Calculated properties

| Crystal | System | Method | Remark | Electron–dopant coupling strength (RMS matrix element × cell volume, Δk = 0.62 Å⁻¹, 1.21 eV from the CB edge) [eV Å³] |
|---|---|---|---|---|
| In2O3 (Ia-3) with Sn on 3.12% of the In sites (9.5×10²⁰ cm⁻³) | periodic array of neutral dopants, site beside 6 O, at the undoped r2SCAN lattice, site symmetry -3, no spin-orbit coupling | LAK on r2SCAN geometries | not checked against measurements; another form is close in energy, and other methods may prefer it | 46 |